Simulation summary

## SmNi4Ge (Cmmm)
r²SCAN results
formation energy per atom: -0.46 eV/atom

## KHF2 (Pnnm)
r²SCAN results
formation energy per atom: -2.41 eV/atom
observed: KHF2 (tetragonal, I4/mcm): formation enthalpy = -920.1 kJ/mol (298 K)

## VP (Fm-3m)
r²SCAN+rVV10 results
formation energy per atom: -0.62 eV/atom
observed: VP (P63/mmc): formation enthalpy = -255.2 kJ/mol, or -1.322 eV/atom (298 K, relative to red phosphorus)

## Li2PdSb (Fm-3m)
r²SCAN results
formation energy per atom: -0.53 eV/atom

## Li2SnTe3 (C2/m)
r²SCAN+rVV10 results
formation energy per atom: -0.62 eV/atom

## TbNi2P2 (I4/mmm)
r²SCAN results
formation energy per atom: -1.11 eV/atom

## BaLuPt (P4/nmm)
r²SCAN results
formation energy per atom: -0.86 eV/atom

## Ca2NiPd (Fm-3m)
r²SCAN+rVV10 results
formation energy per atom: -0.24 eV/atom